When the P21/c monoclinic phase of Hf<sub>0.5</sub>Zr<sub>0.5</sub>O<sub>2</sub> with Mg dopants at 3.12% of cation sites and charge-neutralizing O vacancies at 1.56% of sites (epitaxially strained to the (111) plane of the polar phase at -2% biaxial strain, in its own lowest-energy orientation, single Zr<sub>16</sub>Hf<sub>15</sub>MgO<sub>63</sub> SQS) is calculated with r2SCAN+rVV10 (remark: not checked against measurements; the monoclinic phase is strongly distorted), the calculated band gap (counting any defect levels) is 4.37 eV.
We ran r2SCAN+rVV10 on the band of the C-H stretch of CH2 bonded to C and N (the lower in wavenumber of 2 such; 2 modes per cell) at the reacting site after the step Hf(NEtMe)4 → Hf(NEtMe)3* + NEtMe* on bare α-quartz SiO2(0001), closed by siloxane bridges (1.4 nm² cell) (remark: the product may have lower forms) and found that its mean length of the stretching bonds is 1.105 Å and its Cartesian force constant between the bond's two atoms (along the bond) is 26.3 eV/Å².
When a substitutional nitrogen impurity (N_O) in amorphous In-Ga-Zn-O of composition In:Ga:Zn = 1:1:4 (site: O, original first shell: 3 Zn at 1.91/1.95/1.96 Å + 1 In at 2.18 Å) is calculated with HISS (remark: a learned potential made the glass; not checked against measurements, and a related check on crystals missed; a single hole may be bound too weakly; one site in one model), the effective correlation energy U is 0.90 eV.
When an interstitial F atom in 4H-SiC (space group #186) (4H polytype, charge -1, atom: Si with 1 F at 1.87 Å and 4 C at 1.91 to 1.94 Å, 1.9 Å from the defect) is calculated with PBEsol ΔSCF on r2SCAN geometries (remark: such values missed their lab check; the frozen core may make Si's shifts 10 to 20% too large), the core-level Si 2p binding-energy shift (relative to the same site in the perfect crystal) is -0.26 eV and the core-level Si 2p binding-energy shift (relative to the mean over Si's sites in the perfect crystal) is -0.24 eV.
We ran HSE06 on r2SCAN+rVV10 geometries on Pca2₁ Hf<sub>0.5</sub>Zr<sub>0.5</sub>O<sub>2</sub> with 6.25% Ti on the cation sites ((001) film with ε<sub>xx</sub> = ε<sub>yy</sub> = +2% in the film plane, one Hf<sub>15</sub>Zr<sub>15</sub>Ti<sub>2</sub>O<sub>64</sub> SQS supercell, homogeneous reversal, former spacer layers carrying the polarization afterwards and former polar layers acting as spacers) (remark: not checked against measurements; the path passes a structure below both polar states; may be too low, as this method's own top may lie elsewhere) and found that its switching barrier is 0.6 meV per formula unit.
When the gas-phase dissociation BMeBr → BMe + Br is calculated with CCSD(T)//ωB97X-D3(BJ) (remark: not checked against measurements), the bond dissociation energy at 0 K is 3.14 eV.
We ran transition-state theory on r2SCAN+rVV10 on the reaction Hf(NEtMe)4 → C12H31HfN4* + H* (by C-H scission; Hf(NEtMe)4 = tetrakis(ethylmethylamido)hafnium) at a full inhibitor layer of acetic acid (bound by AcOH → C2H3O2* + ½ H2; 7.6 per nm²) on Ru (0001), bare (surface cell area 1.57 nm², p = 10 Pa) (remark: not checked against measurements; from a constrained structure, not a true saddle; the inhibitors move aside, over an unknown barrier; with estimated vibrations) and found that its Arrhenius activation energy of the reaction from the adsorbed state (250 °C) is 3.44 eV, its log10 of the prefactor of the reaction from the adsorbed state in s⁻¹ (250 °C) is 9.7, its log10 of the rate constant of the reaction from the adsorbed state in s⁻¹ (250 °C) is -23.4 and its log10 of the reaction probability per collision (250 °C) is -38.0.
When the gas-phase reaction SiCl3OC(CH3)(CHC(CH3)(O)) → SiCl3OC(CH3)(CHCO) + CH3 is calculated with RPBE//PBE0-D3(BJ) (remark: not checked against measurements), the reaction enthalpy at 298 K is 312.6 kJ/mol.
We ran transition-state theory on ωB97M-V//r2SCAN+rVV10 on methoxo(methyl)bis(methylcyclopentadienyl)hafnium adsorbed on a full inhibitor layer of acetylacetone (enol) (bound by Hacac + NH2* → C5H7O2* + NH3; 3.4 per nm²) on amorphous Si<sub>3</sub>N<sub>4</sub> with surface densities of 4.3 NH<sub>2</sub> and 4.3 NH per nm² (1.16 nm² of surface per supercell) (remark: not checked against measurements; one patch of a glass that a learned potential made; the slab has a lower form; with estimated vibrations) and found that its Arrhenius activation energy of molecular desorption (250 °C) is 0.81 eV, its log10 of the rate constant of molecular desorption in s⁻¹ (150 °C) is 9.1, its log10 of the rate constant of molecular desorption in s⁻¹ (250 °C) is 11.0 and its log10 of the rate constant of molecular desorption in s⁻¹ (350 °C) is 12.2.
When the etch step *SnF + HCl(g) → *SnF-Cl + H (on 1 F) (HCl splitting its H-Cl bond) on (110)-oriented rutile SnO<sub>2</sub> whose fluorinated surface holds 4.7 terminal and 4.7 bridging F ligands per square nanometre (periodic surface cell, 1.29 nm² in area) is calculated with r2SCAN+rVV10 (remark: sensitive to the slab's thickness), the Bader charge of the reacting O atom at the transition state is -1.29 e, the Bader charge of the reacting Sn atom at the transition state is 2.58 e, the Bader charge of the reacting Cl atom at the transition state is -0.41 e and the Bader charge of the reacting H atom at the transition state is 0.50 e.
When a Zn atom (bonded to 4 O; 2.47 Å from the defect) at an O vacancy (charge 0; the missing O was bonded to 2 In, 1 Ga and 1 Zn; nearest metals In at 1.4 Å, Ga at 1.7 Å, Zn at 2.5 Å, In at 2.5 Å and In at 3.7 Å) in In-Ga-Zn oxide (amorphous, 3:1:1 metal atomic ratio) is calculated with r2SCAN (remark: such values missed their lab check; a learned potential made the glass), the quadrupole coupling C_Q of ⁶⁷Zn is -29.3 MHz and the field-gradient asymmetry η is 0.48.
When the reaction O-H* + Hf(NEtMe)4 → O-Hf(NEtMe)3* + HNEtMe (Hf(NEtMe)4 = tetrakis(ethylmethylamido)hafnium) at a full inhibitor layer of acetic acid (bound by AcOH + OH* → C2H3O2* + H2O; 6.7 per nm²), less one molecule per cell, on a-HfO<sub>2</sub> with an OH site density of 6.7 sites/nm² (surface cell area 1.19 nm², p = 10 Pa) is calculated with transition-state theory on r2SCAN+rVV10 (remark: not checked against measurements; a surface atom is drawn up, over an unknown barrier; crowded by its periodic images; from a constrained structure, not a true saddle; one patch of a glass that a learned potential made; the separated products may be too high; the true top may be higher; with estimated vibrations), the log10 of the net rate per site in s⁻¹, ignoring competing reactions (150 °C) is -7.8, the log10 of the net rate per site in s⁻¹, ignoring competing reactions (250 °C) is -7.7 and the log10 of the net rate per site in s⁻¹, ignoring competing reactions (350 °C) is -7.6.
When Mg adatom on a free-standing GaS monolayer containing a single top-layer S vacancy (adsorbed state for incidence from below) is calculated with r2SCAN+rVV10 (remark: this method missed its lab check), the height above the sheet's mid-plane is -4.05 Å.
When an isolated pair of neutral Li and Tl atoms (lowest electronic state found, relative to the separate atoms) is calculated with scalar-relativistic Hartree-Fock (remark: not checked against measurements; lacks spin-orbit coupling, which matters here), the interaction energy (1.3 Å apart) is 13.39 eV, the interaction energy (1.4 Å apart) is 9.458 eV, the interaction energy (1.5 Å apart) is 6.733 eV, the interaction energy (1.6 Å apart) is 4.820 eV, the interaction energy (1.8 Å apart) is 2.515 eV and the interaction energy (2 Å apart) is 1.234 eV.
When the reaction Nb(Cp)* + H* → Nb* + CpH* on Si-terminated NbSi2(10-12) is calculated with RPBE//rev-vdW-DF2 (remark: this method puts whole depositions too far uphill; the surface itself rearranges), the reaction energy (each species adsorbed separately) is 2.35 eV.
We ran harmonic transition-state theory on rev-vdW-DF2 on the elementary step MoO<sub>2</sub>Cl<sub>2</sub>* + Si* → MoO<sub>2</sub>Cl* + SiCl* on Mo(110) (remark: this method missed its lab check on barriers; only an estimate, as no saddle converged) and found that its log10 of the forward rate constant in s⁻¹ (200 °C, per site at unit coverages) is -2.3, its log10 of the forward rate constant in s⁻¹ (300 °C, per site at unit coverages) is 0.4, its log10 of the forward rate constant in s⁻¹ (400 °C, per site at unit coverages) is 2.2 and its log10 of the backward rate constant in s⁻¹ (300 °C, per site at unit coverages) is 4.0.